DFT results

DFT (LDA) gives Ge₄SeSnTe₄ (P4mm) (remark: doubtful) a density of states within about 0.2 eV of the Fermi energy of 0.450 states/eV per atom.
LAK gives Al₂N₂P₃Sb₃ (R3m) (2.5 GPa) a density of states within about 0.2 eV of the Fermi energy of 0.261 states/eV per atom.